monoclinic VMgAsO2F8 (Cm), constrained to the MgNbVO2F8 lattice by rVV10 (remark: without LO-TO splitting) => maximum zone-center phonon frequency (no LO-TO splitting) 1064 1/cm
FeNi3S4 (P-43m) by MACE-MPA-0 (machine-learned potential) (remark: without LO-TO splitting) => maximum zone-center phonon frequency (no LO-TO splitting) 381 1/cm
monoclinic Cd2SnRb2Te4 (C2/m) by PBEsol (remark: without LO-TO splitting) => maximum zone-center phonon frequency (no LO-TO splitting) 161 1/cm
tetragonal NiPt2W (I4/mmm) by r2SCAN (remark: without LO-TO splitting) => maximum zone-center phonon frequency (no LO-TO splitting) 211 1/cm